Relaxed structures from a DFT study of CH2C(CH2)N adsorbed on Ni/Si-terminated NiSi(010) (axes b < a < c)

They can include metastable forms and reference structures, such as a clean host or a free molecule. Learned potentials proposed many of the starting structures, and made any amorphous part.

A slab (C3H4NNi40Si40), relaxed in rev-vdW-DF2 with the first 32 atoms held:
88
Lattice="11.2008 0 0 -5.6004 10.3126 0 0 0 22.5" pbc="T T F"
Ni 1.742 0.04 6
Ni 7.342 0.04 6
Si -0.473 0.931 6
Si 5.128 0.931 6
Ni 1.058 2.618 6
Ni 6.659 2.618 6
Si 3.273 3.509 6
Si 8.873 3.509 6
Ni 1.742 5.196 6
Ni 7.343 5.196 6
Si -0.473 6.087 6
Si 5.128 6.087 6
Ni 1.058 7.774 6
Ni 6.659 7.774 6
Si -2.328 8.666 6
Si 3.273 8.666 6
Si 2.328 1.647 7.682
Si 7.928 1.647 7.682
Ni -1.058 2.538 7.682
Ni 4.542 2.538 7.682
Si 0.473 4.225 7.682
Si 6.073 4.225 7.682
Ni -1.742 5.117 7.682
Ni 3.858 5.117 7.682
Si -3.273 6.803 7.682
Si 2.328 6.803 7.682
Ni -1.058 7.695 7.682
Ni 4.542 7.695 7.682
Si 0.473 9.382 7.682
Si 6.073 9.382 7.682
Ni -1.742 10.273 7.682
Ni 3.858 10.273 7.682
Si 5.194 0.986 9.278
Si -0.466 6.046 9.345
Si 5.15 6.044 9.348
Ni 6.648 7.776 9.327
Si -2.397 8.648 9.294
Si 3.218 8.707 9.282
Ni 1.703 0.05 9.382
Ni 7.368 0.08 9.354
Si -0.497 0.929 9.395
Ni 1.028 2.629 9.354
Ni 6.696 2.653 9.373
Si 8.907 3.492 9.404
Si 3.281 3.569 9.357
Ni 1.73 5.2 9.38
Ni 7.353 5.207 9.401
Ni 1.058 7.772 9.353
Ni 4.493 7.698 10.811
Ni -1.717 10.302 10.795
Ni -1.06 7.679 10.872
Si 0.407 9.413 10.942
Si 2.376 1.694 10.953
Ni 4.534 2.575 10.982
Si 2.327 6.786 11.048
Si 7.939 1.591 11.095
Si 0.411 4.164 11.053
Si 6.085 4.228 11.064
Ni -1.779 5.116 11.062
Si -3.245 6.903 11.094
Si 6.139 9.244 11.121
Ni 3.914 10.22 11.115
Ni -1.113 2.47 11.198
Ni 3.951 5.19 11.172
Ni 1.954 0.082 12.43
Ni 1.716 5.192 12.526
Ni 0.92 7.824 12.48
Ni 7.225 0.024 12.553
Si 5.061 0.822 12.647
Ni 1.101 2.586 12.556
Ni 6.561 2.592 12.561
Si 3.193 3.479 12.642
Ni 7.234 5.345 12.605
Si -0.408 6.032 12.635
Si 3.081 8.586 12.598
Si 8.632 3.543 12.674
Si 5.177 6.528 12.708
Si -1.992 8.801 12.673
Si -0.247 0.739 12.775
Ni -4.136 7.937 12.911
N 4.271 7.838 13.729
C 5.152 8.677 14.385
C 4.858 10.147 14.458
H 9.387 0.015 14.65
C 6.359 8.168 14.9
H 6.387 7.128 15.232
H -0.149 0.298 15.259
H -4.207 8.853 15.464

A slab (C3H4NNi40Si40), relaxed in rev-vdW-DF2 with the first 32 atoms held:
88
Lattice="11.2008 0 0 -5.6004 10.3126 0 0 0 22.5" pbc="T T F"
Ni 1.742 0.04 6
Ni 7.342 0.04 6
Si -0.473 0.931 6
Si 5.128 0.931 6
Ni 1.058 2.618 6
Ni 6.659 2.618 6
Si 3.273 3.509 6
Si 8.873 3.509 6
Ni 1.742 5.196 6
Ni 7.343 5.196 6
Si -0.473 6.087 6
Si 5.128 6.087 6
Ni 1.058 7.774 6
Ni 6.659 7.774 6
Si -2.328 8.666 6
Si 3.273 8.666 6
Si 2.328 1.647 7.682
Si 7.928 1.647 7.682
Ni -1.058 2.538 7.682
Ni 4.542 2.538 7.682
Si 0.473 4.225 7.682
Si 6.073 4.225 7.682
Ni -1.742 5.117 7.682
Ni 3.858 5.117 7.682
Si -3.273 6.803 7.682
Si 2.328 6.803 7.682
Ni -1.058 7.695 7.682
Ni 4.542 7.695 7.682
Si 0.473 9.382 7.682
Si 6.073 9.382 7.682
Ni -1.742 10.273 7.682
Ni 3.858 10.273 7.682
Si 5.159 0.896 9.346
Ni 1.042 2.608 9.326
Si 3.22 3.496 9.299
Si 8.87 3.505 9.345
Ni 7.367 5.212 9.329
Si -0.46 6.093 9.343
Si 5.174 6.132 9.293
Ni 1.034 7.793 9.347
Si 3.26 8.703 9.348
Ni 7.337 0.046 9.397
Ni 1.727 0.052 9.417
Si -0.493 0.921 9.377
Ni 6.693 2.617 9.391
Ni 1.726 5.206 9.35
Ni 6.665 7.814 9.364
Si -2.318 8.677 9.373
Ni 3.86 5.148 10.844
Ni 4.575 2.543 10.888
Si 2.373 1.717 11.048
Ni -1.077 2.531 11.023
Si 0.524 4.125 11.041
Si 6.013 4.284 10.954
Ni -1.713 5.128 10.987
Si -3.269 6.773 11.03
Si 2.315 6.821 10.992
Ni 4.483 7.715 10.999
Si 7.966 1.648 11.111
Ni -1.116 7.65 11.069
Si 0.442 9.293 11.09
Si 6.011 9.398 11.068
Ni -1.734 10.281 11.054
Ni 3.876 10.28 11.131
Ni 1.712 0.126 12.521
Ni 6.633 2.75 12.521
Ni 1.875 5.196 12.486
Ni 7.172 5.288 12.545
Ni 6.581 7.768 12.519
Ni 7.301 0.043 12.567
Si 5.23 0.974 12.596
Si 3.486 3.571 12.63
Si 8.781 3.715 12.643
Ni 0.969 7.606 12.611
Si -2.512 8.651 12.616
Si 5.009 6.053 12.666
Si 3.076 8.567 12.669
Si -0.376 1.109 12.767
Ni 1.341 2.729 12.77
Si -0.372 5.635 12.854
N -1.166 4.196 13.851
C -0.422 3.174 14.409
H 9.055 1.822 14.525
C 10.154 1.79 14.458
C 0.912 3.318 14.797
H 1.315 4.319 14.965
H -0.651 1.207 15.301
H 1.369 2.522 15.389

A slab (C3H4NNi40Si40), relaxed in rev-vdW-DF2 with the first 32 atoms held:
88
Lattice="11.2008 0 0 -5.6004 10.3126 0 0 0 22.5" pbc="T T F"
Ni 1.742 0.04 6
Ni 7.342 0.04 6
Si -0.473 0.931 6
Si 5.128 0.931 6
Ni 1.058 2.618 6
Ni 6.659 2.618 6
Si 3.273 3.509 6
Si 8.873 3.509 6
Ni 1.742 5.196 6
Ni 7.343 5.196 6
Si -0.473 6.087 6
Si 5.128 6.087 6
Ni 1.058 7.774 6
Ni 6.659 7.774 6
Si -2.328 8.666 6
Si 3.273 8.666 6
Si 2.328 1.647 7.682
Si 7.928 1.647 7.682
Ni -1.058 2.538 7.682
Ni 4.542 2.538 7.682
Si 0.473 4.225 7.682
Si 6.073 4.225 7.682
Ni -1.742 5.117 7.682
Ni 3.858 5.117 7.682
Si -3.273 6.803 7.682
Si 2.328 6.803 7.682
Ni -1.058 7.695 7.682
Ni 4.542 7.695 7.682
Si 0.473 9.382 7.682
Si 6.073 9.382 7.682
Ni -1.742 10.273 7.682
Ni 3.858 10.273 7.682
Si -0.342 6.081 9.231
Si -2.428 8.728 9.248
Si 5.143 1.007 9.34
Si 8.828 3.438 9.304
Ni 7.31 5.192 9.329
Ni 6.599 7.8 9.333
Ni 7.385 0.031 9.353
Ni 1.692 0.083 9.395
Si 10.699 0.908 9.388
Ni 1.063 2.646 9.404
Ni 6.666 2.637 9.384
Si 3.318 3.515 9.402
Ni 1.799 5.205 9.377
Si 5.116 6.104 9.35
Ni 1.13 7.792 9.381
Si 3.32 8.631 9.412
Ni -1.752 5.113 10.67
Ni -1.085 7.716 10.687
Ni 3.869 0.036 10.919
Si -3.196 6.85 10.875
Si 0.414 9.419 10.939
Si 7.988 1.57 11.043
Ni -1.054 2.514 10.998
Si 2.342 1.707 11.058
Si 6.158 4.236 11.119
Si 0.372 4.339 11.05
Ni 3.976 5.128 11.058
Si 6.039 9.275 11.088
Ni 4.493 2.618 11.192
Si 2.193 6.626 11.226
Ni 4.458 7.625 11.226
Ni 3.878 10.164 11.171
Ni 1.854 0.015 12.475
Ni 6.727 2.592 12.536
Ni 0.998 2.736 12.505
Ni 7.726 5.309 12.506
Ni 0.647 7.814 12.494
Si -0.267 0.89 12.607
Si 5.193 0.887 12.649
Si -1.041 6.137 12.63
Si 5.531 6.107 12.647
Ni -4.224 7.841 12.564
Si -2.042 8.671 12.621
Ni 1.673 10.301 12.555
Si 8.871 3.397 12.66
Si 2.917 3.93 12.756
Si 2.922 8.423 12.822
Ni 1.075 5.362 12.936
N 2.707 5.188 14.006
C 3.536 6.111 14.438
C 4.962 5.79 14.491
C 3.141 7.535 14.603
H 5.165 4.734 14.714
H 2.131 7.627 15.028
H 5.567 6.449 15.127
H 3.863 8.095 15.215

A slab (C3H4NNi40Si40), relaxed in rev-vdW-DF2 with the first 32 atoms held:
88
Lattice="11.2008 0 0 -5.6004 10.3126 0 0 0 22.5" pbc="T T F"
Ni 1.742 0.04 6
Ni 7.342 0.04 6
Si -0.473 0.931 6
Si 5.128 0.931 6
Ni 1.058 2.618 6
Ni 6.659 2.618 6
Si 3.273 3.509 6
Si 8.873 3.509 6
Ni 1.742 5.196 6
Ni 7.343 5.196 6
Si -0.473 6.087 6
Si 5.128 6.087 6
Ni 1.058 7.774 6
Ni 6.659 7.774 6
Si -2.328 8.666 6
Si 3.273 8.666 6
Si 2.328 1.647 7.682
Si 7.928 1.647 7.682
Ni -1.058 2.538 7.682
Ni 4.542 2.538 7.682
Si 0.473 4.225 7.682
Si 6.073 4.225 7.682
Ni -1.742 5.117 7.682
Ni 3.858 5.117 7.682
Si -3.273 6.803 7.682
Si 2.328 6.803 7.682
Ni -1.058 7.695 7.682
Ni 4.542 7.695 7.682
Si 0.473 9.382 7.682
Si 6.073 9.382 7.682
Ni -1.742 10.273 7.682
Ni 3.858 10.273 7.682
Ni 7.356 0.057 9.341
Si -0.462 0.949 9.347
Si 5.153 0.921 9.336
Ni 1.051 2.628 9.342
Si 3.233 3.52 9.318
Ni 6.659 7.784 9.342
Si 3.255 8.665 9.342
Ni 1.748 0.051 9.371
Ni 6.677 2.633 9.379
Si 8.887 3.524 9.366
Ni 1.729 5.21 9.365
Ni 7.348 5.206 9.366
Si -0.481 6.082 9.372
Si 5.115 6.108 9.351
Ni 1.043 7.782 9.373
Si -2.328 8.672 9.351
Ni 4.525 2.531 10.924
Si 5.99 4.256 10.983
Ni 3.807 5.131 11.012
Si -3.244 6.801 11.022
Ni -1.073 7.71 11.044
Ni 4.499 7.699 11.025
Si 6.065 9.343 11.021
Si 0.459 9.416 11.01
Ni -1.722 10.28 11.04
Ni 3.87 10.279 10.995
Si 2.324 1.678 11.071
Si 7.967 1.663 11.065
Ni -1.061 2.547 11.074
Si 0.519 4.166 11.055
Ni -1.682 5.109 11.115
Si 2.309 6.809 11.066
Ni 1.758 0.039 12.546
Ni 6.619 2.699 12.497
Ni 7.263 5.247 12.49
Ni 1.045 7.863 12.544
Ni 7.321 0.098 12.573
Si -0.33 0.888 12.568
Ni 6.643 7.769 12.558
Si 5.183 0.958 12.671
Si 3.345 3.462 12.658
Si 8.768 3.561 12.738
Ni 1.793 5.18 12.67
Si 5.14 6.05 12.703
Si -0.422 6.133 12.715
Si -2.43 8.617 12.692
Si 3.196 8.68 12.68
Ni 1.139 2.63 12.79
N 0.267 5.122 13.939
C -0.115 3.896 14.411
C -1.579 3.571 14.471
C 0.841 2.963 14.858
H 9.45 2.61 14.979
H -2.107 4.357 15.039
H 1.825 3.332 15.151
H 0.488 2.078 15.386

A slab (C3H4NNi40Si40), relaxed in rev-vdW-DF2 with the first 32 atoms held:
88
Lattice="11.2008 0 0 -5.6004 10.3126 0 0 0 22.5" pbc="T T F"
Ni 1.742 0.04 6
Ni 7.342 0.04 6
Si -0.473 0.931 6
Si 5.128 0.931 6
Ni 1.058 2.618 6
Ni 6.659 2.618 6
Si 3.273 3.509 6
Si 8.873 3.509 6
Ni 1.742 5.196 6
Ni 7.343 5.196 6
Si -0.473 6.087 6
Si 5.128 6.087 6
Ni 1.058 7.774 6
Ni 6.659 7.774 6
Si -2.328 8.666 6
Si 3.273 8.666 6
Si 2.328 1.647 7.682
Si 7.928 1.647 7.682
Ni -1.058 2.538 7.682
Ni 4.542 2.538 7.682
Si 0.473 4.225 7.682
Si 6.073 4.225 7.682
Ni -1.742 5.117 7.682
Ni 3.858 5.117 7.682
Si -3.273 6.803 7.682
Si 2.328 6.803 7.682
Ni -1.058 7.695 7.682
Ni 4.542 7.695 7.682
Si 0.473 9.382 7.682
Si 6.073 9.382 7.682
Ni -1.742 10.273 7.682
Ni 3.858 10.273 7.682
Si 8.856 3.506 9.344
Si -0.418 6.066 9.299
Ni 6.639 7.788 9.342
Si -2.384 8.693 9.298
Ni 1.724 0.065 9.376
Ni 7.345 0.058 9.373
Si -0.487 0.927 9.374
Si 5.096 0.958 9.369
Ni 1.06 2.62 9.386
Ni 6.652 2.624 9.353
Si 3.278 3.513 9.367
Ni 1.772 5.207 9.355
Ni 7.338 5.208 9.364
Si 5.132 6.09 9.351
Ni 1.086 7.79 9.366
Si 3.275 8.689 9.354
Ni -1.06 7.682 10.831
Si 7.972 1.644 11.033
Ni -1.069 2.553 11.03
Si 6.092 4.19 11.043
Si 0.444 4.26 11.005
Ni -1.725 5.136 10.966
Si -3.243 6.855 11.028
Ni 4.522 7.69 11.034
Si 6.072 9.345 11.035
Si 0.389 9.409 10.973
Si 2.314 1.624 11.105
Ni 4.504 2.551 11.064
Ni 3.893 5.146 11.063
Si 2.345 6.815 11.075
Ni 3.915 10.248 11.136
Ni -1.796 10.264 11.051
Ni 7.272 0.07 12.483
Ni 1.057 2.725 12.548
Ni 7.431 5.227 12.54
Ni 0.948 7.837 12.491
Ni 6.682 2.623 12.566
Ni 1.671 5.262 12.575
Si 5.361 6.093 12.573
Si 5.172 0.898 12.7
Si -0.449 1.071 12.719
Si 8.834 3.485 12.686
Si 3.177 3.556 12.685
Si -0.499 6.101 12.664
Ni 6.816 7.824 12.749
Si -2.096 8.555 12.701
Si 3.112 8.65 12.718
Ni -3.886 10.268 12.703
N -4.966 9.182 13.897
C 5.075 9.485 14.401
C 10.326 0.621 14.547
C 3.969 8.505 14.489
H 4.328 7.473 14.629
H 9.293 0.816 14.861
H -0.163 1.154 15.193
H 3.212 8.76 15.244
